formula, space group, functional, remark, result
Er2CuB4O10, P21/c, r2SCAN, 4f levels left out, energy above the ground-state hull 1 meV per atom; ρ 6.59 g/cm³; M_tot (excl. 4f) 1 μB per formula unit
CaZnZr2N4, Cmcm, r2SCAN, -, electron band mass 0.64 m_e
LiAgCl4, C2/c, r²SCAN + SOC, -, E_g (r2SCAN+SOC) 0.86 eV
Y3AuC2, P63/mmc, r2SCAN, -, Drude plasma energy ħΩ_p 0.63 eV; rms band velocity at the Fermi level 2.17 ×10⁵ m/s; ρ_0 × λ 306 ×10⁻¹⁶ Ω m²; lowest plasma frequency ω_p 0.37 eV; maximum Drude plasma frequency 0.73 eV; resistivity × MFP along the best axis 235 ×10⁻¹⁶ Ω m²
Zr5Co2In4, Pbam, r2SCAN, -, mean Zr Bader volume 16.5 Å^3; mean Co Bader volume 18.5 Å^3; mean In Bader volume 24.5 Å^3
Cr8Ru, I4/mmm, r2SCAN, -, incompressibility 129 GPa
Sr2MgIr3Sb4, P-4m2, r2SCAN, -, mean atomic volume 23.1 Å3/atom
mullite-type YMn2O5, -, r²SCAN+U, -, electron band mass 4.70 m_e
Li3Tl3PtO8, R-3m, r2SCAN, -, mean Li Bader volume 3.4 Å^3; mean Tl Bader volume 16.3 Å^3; mean Pt Bader volume 12.0 Å^3; mean O Bader volume 14.1 Å^3
MgGa2Sn, P4/mmm, r2SCAN, -, Ga 4s electron count per atom (filled states) 1.5; centre of gravity of the occupied Ga 4s states with respect to the Fermi energy -5.39 eV; Ga 4p electron count per atom (filled states) 2.1; centre of gravity of the occupied Ga 4p states with respect to the Fermi energy -3.77 eV; Sn 5s electron count per atom (filled states) 1.5; centre of gravity of the occupied Sn 5s states with respect to the Fermi energy -6.97 eV
Ag3Bi2SnTe6, C2/m, r²SCAN+rVV10, -, Bi-site V_zz -1.70 ×10²¹ V/m²; η of the EFG at Bi 0.22; absolute value of eQV_zz/h at the bismuth nucleus 17.3 MHz; highest ν_NQR(Bi) 2.88 MHz; Sn-site V_zz 0.85 ×10²¹ V/m²; η of the EFG at Sn 0.58
SrAgGa3, I4mm, r2SCAN, -, ε_1 at 633 nm -14; imaginary part of the relative permittivity at 633 nm 13
ZrNiAs2, P4/nmm, r2SCAN, -, mean atomic volume 16.3 Å3/atom
UPuNiPt, F-43m, r2SCAN, -, Fermi-level density of states 0.89 per eV per atom
KBiTeO6, P312, r2SCAN, -, electron band mass 0.60 m_e
CaRu4B4, P42/nmc, r2SCAN, -, width of the energy range where the principal components of Re ε differ in sign 0.00 eV; average interband dielectric loss factor ε″ over the 800–2500 nm band 33